First-principles data

When tetragonal Ru2AuAl3 (space group P4/mmm) is calculated with r2SCAN, the computed energy gap is 0.00 eV. We ran HSE06 on CsInF3 (space group R-3) and found that its computed widest band gap in the vicinity of the Fermi level is 4.059 eV and its computed energy gap between occupied and unoccupied states is 4.059 eV.